DFT results

orthorhombic strontium lead telluride (SrPb2Te3) [Immm] by r2SCAN → elastic Debye temperature 182.7 K
WGaP [C2] by MACE-MPA-0 (machine-learned potential) → volume 14 Å³ per atom
tetragonal GaBN2 [P-4m2], +1% uniaxial strain along [110] by B1WC → calculated band gap 4.3 eV
CB4Cl6O [R3m], +3% shear strain between [11-20] and [0001] by HSE06+D3 → calculated band gap 5.4 eV
rhombohedral beryllium zinc selenide (BeZn6Se7) [R3m] by PBEsol → hole mass (harmonic mean over directions) 0.272 m_e, shear modulus (Hill average) 30.49 GPa, Young's modulus (Hill average) 79.37 GPa, elastic constant C11 112.5 GPa, elastic constant C12 45.90 GPa
tetragonal Ba3Sc2Cu2O5S2 [I4/mmm], -1% biaxial strain in the (110) plane by r2SCAN → strain normal to the (110) plane 0.624 %
tetragonal intermetallic ZrPd5Ag2 [I4/mmm] by r2SCAN → reflectance at 589 nm 59.33 %, refractive index at 589 nm 4.054, extinction coefficient at 589 nm 3.785, extinction coefficient at 193 nm 1.790
Pd3AuSn6 [R-3m] by r2SCAN+rVV10 → density of states within about 0.2 eV of the Fermi level 0.314 states/eV per atom
rhombohedral In2Ga2AsSb3 [R-3m], on the lattice of In2Ga2PSb3 by SevenNet-0 (machine-learned potential) → shear modulus (Hill average) 12.26 GPa, Young's modulus (Hill average) 34.20 GPa, elastic constant C11 70.84 GPa, elastic constant C12 43.32 GPa, elastic constant C13 47.02 GPa, elastic constant C33 69.06 GPa
tetragonal barium silver aluminum telluride (BaAg2AlTe4) [I-42m], on the lattice of BaAg2AlSe4 by rMS-RPBEl → calculated band gap 0.0 eV
InSbS3 [P3m1] by r2SCAN+D3(BJ) → formation energy -0.6 eV per atom
tetragonal intermetallic Ru2Al3 [I4/mmm], +1.5% uniaxial strain along [100], other dimensions held by rSCAN (remark: doubtful: the average over energy may be far from the value at the Fermi level itself, and can even change the other way) → density of states within about 0.2 eV of the Fermi level 0.232 states/eV per atom
Sc3In [Pm-3m] by MACE-MPA-0 (machine-learned potential) → formation energy -0.3 eV per atom
orthorhombic intermetallic Fe2Pd3Ni3 [Pmmm] by HSE06 (remark: doubtful: it relaxed to a cell whose proportions differ from the given one's by over 8%) → volume 13 Å³ per atom
hcp Cu [P63/mmc], +4.5% biaxial strain in the (0001) plane by r2SCAN → lattice constant a 2.648 Å, lattice constant c 4.003 Å, density 8.684 g/cm³, mean distance to the nearest neighbour 2.518 Å, shortest distance from Cu to its first shell of neighbours 2.518 Å, longest distance from Cu to its first shell of neighbours 2.648 Å; vs experiment: unstrained Cu (fcc, Fm-3m): density 8.9 g/cm³ (298 K)
orthorhombic chromium tin tantalum oxide (CrSn2TaO8) [Immm] by PBEsol (remark: doubtful) → hole mass (harmonic mean over directions) 3.039 m_e